DFT results

reconstructed bare m-HfO2 (001), with O swapped for 2 Cl at 0.9 nm⁻², recoil ejection of Cl from the surface, topmost Cl, bonded to 1 surface Hf atom, initial velocity along the outward normal, 1.06 nm² supercell, T = 0 K / r²SCAN molecular dynamics (remark: not checked against measurements) / outward kinetic energy left to the Cl once it has escaped (estimated after a recoil of 8.176 eV) 1.82 eV
a-In-Ga-O (cation ratio In:Ga = 2:1), O atom (bonded to 4 In; 3.26 Å from the defect) at an O vacancy holding two H (charge 0; as two H on metals; the missing O was bonded to 4 In; nearest metals In at 2.2 Å, In at 2.2 Å, In at 2.3 Å, In at 2.4 Å and Ga at 3.7 Å) / r2SCAN meta-GGA (remark: such values missed their lab check; a learned potential made the glass) / quadrupole coupling C_Q of ¹⁷O 2.11 MHz / field-gradient asymmetry η 0.64
clean (10-10)-oriented GaN surface, surface Ga atom (bonded to 3 N, and to Cl of the adsorbate; level with the adsorbate-free surface's top heavy atom; one of 2 alike) beside intact adsorbed ZrCl4, coverage 1.01 × 10¹⁴ cm⁻² / PBEsol ΔSCF on r²SCAN+rVV10 geometries (remark: its lab check passed, but had no case like this; its calibration, in a metal, may not carry over) / core-level Ga 2p3/2 binding energy (from the vacuum level of the adsorbate-free surface, calibrated to one measured line) 1121.83 eV
bixbyite In2O3 (space group Ia-3), B on In's site, C2-symmetric In site, charge +2, B relaxed off the site / DFT (PBEsol) / on-site force constant of B (softest direction) 18.3 eV/Å² / on-site force constant of B (intermediate direction) 26.7 eV/Å² / on-site force constant of B (stiffest direction) 30.0 eV/Å²
amorphous Si3N4 with 4.3 NH2 and 4.3 NH per nm², etch step (*N)2SiF2 + HF(g) → (*N)SiF3 + *NH (HF breaking the Si-N back bond, with a neighbouring group of the surface as the proton's relay; once the site has reacted with 1 HF), at the Si that starts bonded to F at 1.59, F at 1.61, N at 1.73 and N at 1.75 Å, whose 1.73 Å bond breaks, 1.16 nm² cell / HSE06-D3(BJ)//r²SCAN+rVV10 (remark: r2SCAN+rVV10 missed its lab check on barriers; its edge-sharing tetrahedra may be unusually reactive; one patch of a glass that a learned potential made; one site of one small amorphous model; the surface is metastable, as it has a lower form) / transition-state energy (relative to the separated reactants) 1.39 eV / reverse barrier 1.49 eV
(101) surface of α-cristobalite SiO2 with 4.9 Q³ silanols/nm², band of the bend of OH bonded to Si (the highest in wavenumber of 3 such; 2 modes per cell) at the reacting site after the step Ge-O-H* + HfCl4 → Ge-O-HfCl3* + HCl (earlier: GeCl4 binds at O-H and loses Cl as HCl, then H2O replaces the grafted group's Cl with OH, releasing HCl (three times)), A_cell = 1.6 nm² / rev-vdW-DF2 (remark: such values missed their lab check in r2SCAN+rVV10; the product may have lower forms) / harmonic wavenumber (intensity-weighted mean) 1039 cm-1
alpha-Al2O3 (space group R-3c, no. 167), F-on-O substitution adjacent to a vacancy on the O sublattice (F_{O}–V_{O}), total magnetic moment 0 μB for q = -1 and 1 μB for q = -2 / HISS + one-dimensional multiphonon theory with HSE06 coupling (remark: the same atoms are lower as another defect; such values missed their lab check badly, and real capture can be far faster) / direct multiphonon capture cross-section at 300 K (electron capture at charge -1) 3.1e-18 cm²
migration of the complex of substitutional Mn and a vacancy on Al sites along the Σ3 (111) symmetric tilt grain boundary about [1-10] in CsCl-structured RhAl / RPBE (remark: not checked against measurements) / migration barrier (along [1-10]) 2.23 eV / migration barrier (along [11-2]) 2.23 eV / migration barrier in the easiest direction minus the bulk's -0.25 eV / migration barrier in the easiest direction minus the bulk's, plus the segregation energy -1.00 eV
pre-abstraction complex for ReF6 + CH3 → ReF5 + CH3F (gas phase), 2S+1 = 3 / ωB97X-D3(BJ) / Re-F distance (bond that the reaction breaks) 1.81 Å / Re-F Mayer bond order (bond that the reaction breaks) 1.09 / C-F distance (bond that the reaction forms) 3.23 Å / C-F Mayer bond order (bond that the reaction forms) 0.00
reaction Ru(CH2CHCHCH2)(PhEt)* → Ru(cyclo[C(CHCH3)CHCHCHCHCH])(CH2CHCHCH2)* + H* on Ru(0001) precovered with 0.6 PhEt per nm², 1.59 nm² cell, PhEt: ethylbenzene / r²SCAN+rVV10//rev-vdW-DF2 (remark: the same calculation in rev-vdW-DF2 missed its lab check on clean surfaces' barriers; the barrier may be far too high, as the path may not begin at the reactant's lowest pose) / energy of the transition state less that on the clean surface, both relative to the gas 0.42 eV
AlN, Y-on-Al substitution adjacent to a vacancy on the N sublattice (Y_{Al}–V_{N}), most stable configuration of each charge state / HSE06 hybrid DFT (remark: the spin is unsure; not checked against measurements) / relaxation volume (charge -1, Fermi level at the valence band top) 11.4 Å³ / relaxation volume (charge -1, Fermi level at the conduction band bottom) 4.4 Å³ / slope of the formation energy with tensile biaxial strain in the (001) plane (charge -1, Fermi level at the valence band top) -358 meV/% / slope of the formation energy with tensile strain under uniaxial stress along [100] (charge -1, Fermi level at the valence band top, minimum over orientations) -153 meV/% / slope of the formation energy with tensile strain under uniaxial stress along [100] (charge -1, Fermi level at the valence band top, maximum over orientations) -114 meV/%
zircon-type HfSiO4, Ge-on-Hf substitution (Ge_{Hf}), charge +1, spin 1/2, about C1 symmetry, nucleus: O with 1 Si at 1.67 Å and 1 Hf at 2.16 Å, with the most spin / DD-PBE0 on HSE06 geometries / isotropic ¹⁷O hyperfine coupling a -49.4 MHz / axial ¹⁷O hyperfine coupling b (A∥ = a + 2b) -118 MHz / quadrupole coupling eQVzz/h of ¹⁷O -13.0 MHz / net spin on the atom (in its Voronoi cell) 0.755 electrons
zinc-blende BN, Fe-on-B substitution (Fe_{B}), total magnetization (μB): 4 for q = +1, 5 for q = 0, metastable minimum for q = +1 / r2SCAN meta-GGA (remark: a lower electronic state was found; such values missed their lab check) / relaxation energy (charge +1, from the geometry of charge 0) 0.37 eV / Huang Rhys factor (charge +1, from the geometry of charge 0) 3.7 / effective phonon energy (charge +1, along the +1/0 configuration coordinate) 80 meV / relaxation energy (charge 0, from the geometry of charge +1) 0.44 eV / Huang Rhys factor (charge 0, from the geometry of charge +1) 4.1 / effective phonon energy (charge 0, along the +1/0 configuration coordinate) 90 meV
decomposition SiCl2CH3* → CH3* + SiCl2* on Si/Ti-terminated C54-structured TiSi2(131) (axes a < b < c) / RPBE//rev-vdW-DF2 (remark: not checked against measurements) / reaction energy (each species adsorbed separately) 0.05 eV
a-In-Ga-O (cation ratio In:Ga = 3:1), O atom (bonded to 2 In and 1 Ga; 2.88 Å from the defect) at interstitial H (charge +1; as a hydroxyl; nearest metals In at 2.5 Å, In at 2.7 Å, In at 2.9 Å, In at 3.0 Å and In at 3.1 Å) / r2SCAN meta-GGA (remark: not checked against measurements; a learned potential made the glass; without the cell's charged background, about 0.2 eV higher per unit of positive charge; with the core hole its sign may differ) / initial-state O 1s binding-energy shift (relative to its element's mean in the defect-free film) 0.07 eV / initial-state O 1s binding-energy shift (relative to the same atom without the defect) 0.22 eV
gas-phase adduct of SnCl2 with SiH2Cl2 preceding the silylation step that forms Sn(SiHCl2)Cl and HCl, S = 0 / ωB97X-D3(BJ) / H-Cl distance (bond that the reaction forms) 3.09 Å / H-Cl Mayer bond order (bond that the reaction forms) 0.00
a-InGaZnO4 obtained at a quenching rate of 270 K ps⁻¹, O atom (neighbours Ga at 1.82 Å (which has 4 O), Ga at 1.88 Å (4 O), In at 2.28 Å (6 O); 2.59 Å from the defect) at an O vacancy (charge 0; the missing O was bonded to 2 In and 1 Ga; nearest metals In at 1.7 Å, In at 2.1 Å, Ga at 2.4 Å, Ga at 3.1 Å and Ga at 3.4 Å), convolved with a 1 eV broadening function, energies calibrated on the observed peak of ZnO / r²SCAN with half a core hole (remark: such values missed their lab check; a learned potential made the glass; the structure isn't a minimum in HSE06) / onset of the O K-edge absorption (where the cross-section reaches 0.25 Mb) 532.45 eV / centroid of the O K-edge absorption (over 528 to 548 eV) 538.61 eV / peak energy of the O K-edge absorption (1st of 3 peaks) 534.6 eV / peak energy of the O K-edge absorption (2nd of 3 peaks) 535.8 eV / peak energy of the O K-edge absorption (3rd of 3 peaks) 545.9 eV
first activated complex formed as H3PO4 splits the aluminum–phosphorus bond of Al(OH)2(H2O)-PH2 (a cluster mimicking AlP) in aqueous solution, 3 further explicit waters, etchant at 1 mol/L, a path on which the metal first binds the new group; at this point: Al-O forms and H transfer / B3LYP-D4/C-PCM / Al-P distance (bond to the leaving group) 2.363 Å / magnitude of the imaginary frequency 486 cm-1 / Al-O distance (forming bond) 2.213 Å / angle between the forming bond and the bond to the leaving group 86 degrees
anatase TiO2, Zn-on-Ti substitution (Zn_{Ti}), total magnetic moment 1 μB for q = +1 and 0 μB for q = 0 / HSE06 hybrid DFT (remark: the same atoms are lower as another defect; from an extrapolated curve; such values missed their lab check) / relaxation energy (charge +1, from the geometry of charge 0) 1.28 eV / Huang Rhys factor (charge +1, from the geometry of charge 0) 30
interstitial H in amorphous Al-Sn-Zn-O with an Al:Sn:Zn atomic ratio of 1:2:4 / HSE06 hybrid DFT (remark: a learned potential made the glass; not checked against measurements; in r2SCAN it would probably ionise first at some sites) / standard deviation over sites of the lowest single-hop barrier (charge -1, H moves among the metals) 0.42 eV
clean (100)-oriented MgO surface, surface Mg atom (bonded to 5 O, and to N of the adsorbate; 0.1 Å above the adsorbate-free surface's top heavy atom; one of 2 alike) beside intact adsorbed SiMe2(NMe2)2, coverage 0.71 × 10¹⁴ cm⁻² / HSE06 ΔSCF on r²SCAN+rVV10 geometries (remark: its lab check passed, but had no case like this; its calibration, in a metal, may not carry over) / core-level Mg 2p3/2 binding energy (from the vacuum level of the adsorbate-free surface, calibrated to one measured line) 53.69 eV
regular Si-Si bond with 2 added H atoms near the Si4O5N2/Si(001) interface, at a depth of 0.1 Å in amorphous Si4O5N2 from interface 2 / r2SCAN meta-GGA (remark: one site in one model; one charge is only metastable; the passivant doesn't stay bonded at the defect; the defect moves or rebonds away from this site; includes a wider rearrangement of the stack; the same calculation in HSE06 missed its lab check) / transition level above valence band of Si (+1/0) -1.13 eV
Si0.5Ge0.5(100), with OH on each dimer's Si and H on its Ge, on alternate sides of the row, Si atom (in SiH3; bonded to 3 H, and to Si of the surface) of reacted Si2H6 (split into SiH3 (on Si) and H4OSi (with OH from the slab, with no bond to the surface)), coverage 0.82 per nm² / PBEsol ΔSCF on r²SCAN+rVV10 geometries (remark: not checked against measurements; one random arrangement of the alloy; other products may be lower) / core-level Si 2p3/2 binding-energy shift (relative to Si bonded to 3 H and Si in gaseous Si2H6) -2.16 eV
polar orthorhombic (Pca21) ZrO2 with Ba on 3.12% of the cation sites and Mo on 3.12% of the cation sites, fully relaxed (zero stress), one Zr30BaMoO64 SQS realization, single ferroelectric domain, Voigt axes 1 ∥ long lattice vector and 3 ∥ P counted from fluorite / r²SCAN+rVV10 / clamped-ion piezoelectric constant e33 0.65 C/m² / internal-strain part of the piezoelectric constant e33 -2.88 C/m² / clamped-ion elastic constant C33 414 GPa
single Ti adatom at a close-packed step of Ir(100) / transition-state theory on RPBE with r²SCAN+rVV10's prefactor (remark: the same calculation in r2SCAN+rVV10 missed its lab check on barriers; the prefactor is assumed, and may be tenfold off) / rate per path of descending the step by exchange (25 °C) 8.7e-10 s⁻¹ / rate per path of descending the step by exchange (100 °C) 1.9e-05 s⁻¹ / rate per path of descending the step by exchange (250 °C) 1.7 s⁻¹ / rate per path of descending the step by exchange (400 °C) 930 s⁻¹
C2H5_ad on the molybdenum (110) facet already bearing Cp ligands at a surface density of 2.3 nm⁻², lateral cell area: 1.75 nm² / optB88-vdW//rev-vdW-DF2 (remark: the same calculation in rev-vdW-DF2 missed its lab check on clean surfaces; the clean surface's cell may differ in width) / change in adsorption energy from the clean surface (positive if weaker) 0.08 eV
ZrO2 (Pca2₁) doped with Ti at 12.5% of the cation sublattice, -2% biaxially strained (111) film, disorder represented by a single Zr28Ti4O64 SQS, concerted polarization flip via Pbcm as the oxygens pass between cations from one side of their plane to the other / r2SCAN meta-GGA (remark: the same calculation in r2SCAN+rVV10 missed its lab check; real films switch at far lower fields) / intrinsic coercive field from the path's steepest slope (forward) 11.6 MV/cm / intrinsic coercive field from the path's steepest slope (backward) 11.4 MV/cm
monoclinic ZrO2 (space group P2_1/c, no. 14), Tc-on-Zr substitution (Tc_{Zr}), charge 0, spin 3/2, about C1 symmetry, nucleus: Zr with 7 O at 2.05 to 2.26 Å, 3.19 Å from the atom with the most spin / DD-PBE0 on HSE06 geometries (remark: not checked against measurements) / quadrupole coupling eQVzz/h of ⁹¹Zr -20.0 MHz
(100) surface of TiN, bare before 5.6 N per nm² were replaced by O, recoil ejection of Ti from the surface, θ = 0° kick along the outward normal to Ti, 7.839 eV, anchored by 3 Ti-N and 2 Ti-O bonds, 0.27 Å below the highest atom, 0.71 nm² cell, 0 K, single trajectory / r²SCAN molecular dynamics / rise of the Ti (at 109.36 fs) 3.53 Å / rise of the Ti (at 137.43 fs) 4.00 Å / rise of the Ti (at 171.11 fs) 4.50 Å
gas-phase ligand exchange Cu(P(CH3)3)(acac) + AlCl3 → Cu(P(CH3)3)Cl + Al(acac)Cl2, acac: acetylacetonate / ωB97X-D3(BJ) / Cu-Cl distance (new bond in the first product) 2.11 Å / Cu-Cl Mayer bond order (new bond in the first product) 0.97 / Hirshfeld charge on the Cu in the first product 0.21 e / Al-O distance (new bond in the second product) 1.80 Å / Al-O Mayer bond order (new bond in the second product) 1.56 / Hirshfeld charge on the Al in the second product 0.47 e
Si2Cl6 adsorbed on hydroxylated wurtzite ZnO(0001), with 5.6 bridging OH per nm², coverage 0.92 per nm², intact / r²SCAN+rVV10 (remark: the slab has an unscreened polarization field; at best metastable, as a reacted form is lower in r2SCAN+rVV10; a bond of the surface opens) / net Bader charge on the adsorbate 0.00 e / vacuum level shift on adsorption 2.15 eV
polar orthorhombic (Pca21) HfO2 with La on 6.25% of the cation sites and V on 6.25% of the cation sites, cell relaxed to zero stress, single Hf28La2V2O64 SQS, all units switched together via the tetragonal structure / r²SCAN+rVV10 (remark: the tetragonal structure is distorted) / mean travel of the anions relative to the cations 0.477 Å / effective charge of an anion over its travel -1.94 e